Simulation summary

## GeN$_{6}$Sr$_{7}$(101) surface (Pbcn, orthorhombic), top layer Sr, then Sr and SrN
r²SCAN results
outer atoms move out from slab middle (Sr): -0.25 Å

## Ba$_{3}$NiTa$_{2}$O$_{9}$ (barium nickel tantalum oxide) (P-3m1, trigonal), (0001) face, top layer a half layer of Ni, then Ba
r²SCAN+U results
outer atoms move out from slab middle (Ni): -0.58 Å

## BaPd$_{2}$Sb$_{2}$ (barium palladium antimonide) (I4/mmm, tetragonal), (001) face, top layer a half layer of Ba, then Sb
r²SCAN+rVV10 results
outer atoms move out from slab middle (Ba): -0.26 Å

## Y$_{7}$In$_{3}$N$_{2}$ (yttrium indium nitride) (Cmmm, orthorhombic), (110) face, top layer a half layer of Y, then YN, Y and In
r²SCAN results
outer atoms move out from slab middle (Y): 0.00 Å

## La$_{5}$O$_{13}$Si$_{3}$(0001) surface (P6$_{3}$/m, hexagonal), top layer La, then 3 O
r²SCAN results
outer atoms move out from slab middle (La): -0.40 Å

## Zr5AlSn2 (I4/mcm), (100) surface, ending in Zr over Sn
r²SCAN results
outer atoms move out from slab middle (Zr): -0.28 Å

## Y$_{3}$MnGaS$_{7}$ (yttrium manganese gallium sulfide) (P6$_{3}$, hexagonal), (10-10) face, top layer a half layer of Mn, then S
r²SCAN results
outer atoms move out from slab middle (Mn): -0.33 Å

## Pd₂UGe₂(103) surface (I4/mmm, tetragonal), Pd-terminated, with Ge beneath
r²SCAN results
outer atoms move out from slab middle (Pd): -0.49 Å

## BaLaAlTe4 (P21/m), (011) surface, ending in Te over Ba, Te and Te
r²SCAN+rVV10 results
outer atoms move out from slab middle (Te): -0.24 Å

## CdZn$_{2}$Se$_{3}$ (cadmium zinc selenide) (Cc, monoclinic), (010) face, top layer CdZnSe, then Se
r²SCAN+rVV10 results
outer atoms move out from slab middle (Cd): -0.47 Å
outer atoms move out from slab middle (Zn): -0.53 Å
outer atoms move out from slab middle (Se): 0.15 Å

## ZnIr₂B₂(103) surface (I4/mmm, tetragonal), B-terminated, with Ir beneath
r²SCAN results
outer atoms move out from slab middle (B): -0.29 Å

## Ba$_{3}$FeN$_{3}$ (barium iron nitride) (P6$_{3}$/m, hexagonal), (0001) face, top layer Ba$_{3}$FeN$_{3}$, then Ba$_{3}$FeN$_{3}$
r²SCAN results
outer atoms move out from slab middle (Ba): 0.04 Å
outer atoms move out from slab middle (Fe): -0.15 Å
outer atoms move out from slab middle (N): -0.11 Å

## Zn2Fe(PO4)2·4H2O (P21/c), (10-1) surface, ending in H over half a plane of H and H
r²SCAN+U results
outer atoms move out from slab middle (H): -0.95 Å

## Ba2CuTeO6 (P-1), (010) surface, ending in Ba over O
r²SCAN results
outer atoms move out from slab middle (Ba): -0.41 Å

## intermetallic MgPdAgGa(100) surface (F-43m, cubic), top layer a half layer of PdAg, then MgGa
r²SCAN results
outer atoms move out from slab middle (Pd): -0.30 Å
outer atoms move out from slab middle (Ag): -0.14 Å

## Cu2CoSnS4 (I-42m), (001) surface, ending in half a plane of Cu over 2 S
r²SCAN results
outer atoms move out from slab middle (Cu): -1.06 Å